amorphous InGaZnO4 quenched at 270 K/ps, H atom (neighbours Zn at 1.72 Å (which has 3 O), Zn at 1.73 Å (3 O); nearest O at 2.54 and 2.77 Å) at an O vacancy holding one H (charge 0; as H on metal; the missing O was bonded to 1 In, 1 Ga and 2 Zn; nearest metals Ga at 1.8 Å, Zn at 1.9 Å, Zn at 2.2 Å, In at 2.4 Å and Zn at 3.4 Å)
functional: DFT (r2SCAN)
remark: a learned potential made the glass; it may ionize in a larger cell; this form is never the stable one in HSE06
net s spin on the atom (in its PAW sphere): 0.027 electrons

non-crystalline In-Zn oxide of metal composition In:Zn = 5:1, In atom (neighbours O at 2.08, 2.09, 2.14, 2.20 and 2.23 Å; nearest metal Zn at 2.92 Å; 2.09 Å from the defect) at an O vacancy with one H 2.6 Å away (charge 0; as H on metal; the missing O was bonded to 3 In; the metals nearest to the vacant site are In at 2.0 Å, In at 2.1 Å, In at 2.3 Å, Zn at 3.3 Å and Zn at 3.3 Å)
functional: HSE06 on r²SCAN geometries
remark: a learned potential made the glass; it may ionize in a larger cell; this form is never the stable one in HSE06
net s spin on the atom (in its PAW sphere): 0.006 electrons
net p spin on the atom (in its PAW sphere): 0.005 electrons
net d spin on the atom (in its PAW sphere): 0.004 electrons

a-InGaZnO (In:Ga:Zn = 2:3:1), In atom (neighbours O at 2.08, 2.09, 2.10 and 2.18 Å; nearest metal Ga at 2.96 Å; 1.67 Å from the defect) with the most spin in its sphere at an O vacancy with one H 4.0 Å away (charge 0; as H on metal; the missing O was bonded to 2 In and 2 Ga; the metals nearest to the vacant site are In at 1.7 Å, Zn at 1.8 Å, Ga at 2.2 Å, Ga at 3.2 Å and Ga at 3.6 Å)
functional: DFT (r2SCAN)
remark: a learned potential made the glass; it may ionize in a larger cell; this form is never the stable one in HSE06
net s spin on the atom (in its PAW sphere): 0.054 electrons
net p spin on the atom (in its PAW sphere): 0.057 electrons
net d spin on the atom (in its PAW sphere): 0.018 electrons

a-InGaZnO (In:Ga:Zn = 3:1:1), In atom (neighbours O at 2.11, 2.14, 2.15, 2.17 and 2.21 Å; nearest metal In at 3.14 Å; 5.03 Å from the defect) at an O vacancy holding one H (charge 0; as H on metal; the missing O was bonded to 1 In and 3 Zn; nearest metals Zn at 2.0 Å, Zn at 2.0 Å, In at 2.2 Å, Zn at 2.8 Å and In at 3.0 Å)
functional: HSE06 on r²SCAN geometries
remark: a learned potential made the glass; it may ionize in a larger cell; this form is never the stable one in HSE06
net s spin on the atom (in its PAW sphere): 0.004 electrons
net p spin on the atom (in its PAW sphere): 0.002 electrons
net d spin on the atom (in its PAW sphere): 0.001 electrons

a-InGaZnO (In:Ga:Zn = 4:2:3), O atom (neighbours In at 2.06 Å (which has 3 O), In at 2.15 Å (6 O), In at 2.18 Å (5 O), In at 2.23 Å (5 O); 4.28 Å from the defect) at an O vacancy holding one H (charge 0; as H on metal; the missing O was bonded to 2 In and 1 Zn; nearest metals Zn at 1.8 Å, In at 1.8 Å, In at 3.3 Å, Ga at 3.5 Å and In at 3.5 Å)
functional: HSE06 on r²SCAN geometries
remark: a learned potential made the glass; it may ionize in a larger cell; this form is never the stable one in HSE06
net s spin on the atom (in its PAW sphere): 0.010 electrons
net p spin on the atom (in its PAW sphere): 0.060 electrons

amorphous In-Ga-Zn oxide (In:Ga:Zn = 1:1:2), O atom (neighbours Ga at 1.89 Å (which has 4 O), Zn at 1.93 Å (3 O), Zn at 2.02 Å (4 O), In at 2.59 Å (6 O); 3.14 Å from the defect) at an O vacancy holding one H (charge 0; as H on metal; the missing O was bonded to 3 In and 1 Zn; nearest metals Zn at 1.9 Å, In at 2.0 Å, In at 2.3 Å, In at 2.6 Å and Zn at 3.7 Å)
functional: LAK on r²SCAN geometries
remark: a learned potential made the glass; it may ionize in a larger cell; this form is never the stable one in HSE06
net s spin on the atom (in its PAW sphere): 0.011 electrons
net p spin on the atom (in its PAW sphere): 0.046 electrons

amorphous Ga2O3 (a-Ga2O3), H atom (neighbours Ga at 1.70 Å (which has 4 O), Ga at 1.71 Å (2 O); nearest O at 2.37 and 2.58 Å) at an O vacancy holding one H (charge 0; as H on metal; the missing O was bonded to 3 Ga; nearest metals Ga at 1.9 Å, Ga at 2.2 Å, Ga at 2.3 Å, Ga at 3.0 Å and Ga at 3.5 Å)
functional: HSE06 on r²SCAN geometries
remark: a learned potential made the glass; this form is never the stable one in HSE06
net s spin on the atom (in its PAW sphere): 0.024 electrons

non-crystalline Ga-Zn oxide of metal composition Ga:Zn = 1:2, Zn atom (neighbours O at 1.93 and 1.97 Å; H at 1.64 Å; nearest metal Zn at 2.78 Å; 1.58 Å from the defect) at an O vacancy holding one H (charge 0; as H on metal; the missing O was bonded to 4 Zn; nearest metals Zn at 1.5 Å, Zn at 1.6 Å, Zn at 1.8 Å, Zn at 2.4 Å and Zn at 3.5 Å)
functional: HSE06 on r²SCAN geometries
remark: a learned potential made the glass; this form is never the stable one in HSE06
net s spin on the atom (in its PAW sphere): -0.005 electrons
net p spin on the atom (in its PAW sphere): 0.033 electrons
net d spin on the atom (in its PAW sphere): 0.015 electrons

a-InGaZnO (In:Ga:Zn = 1:1:4), In atom (neighbours O at 2.04, 2.06, 2.08 and 2.08 Å; nearest metal Zn at 3.10 Å; 4.53 Å from the defect) at an O vacancy holding one H (charge 0; as H on metal; the missing O was bonded to 1 Ga and 2 Zn; nearest metals Ga at 1.9 Å, Zn at 2.0 Å, Zn at 2.3 Å, In at 2.8 Å and Zn at 3.5 Å)
functional: LAK on r²SCAN geometries
remark: a learned potential made the glass; it may ionize in a larger cell; this form is never the stable one in HSE06
net s spin on the atom (in its PAW sphere): 0.001 electrons
net p spin on the atom (in its PAW sphere): -0.002 electrons
net d spin on the atom (in its PAW sphere): 0.000 electrons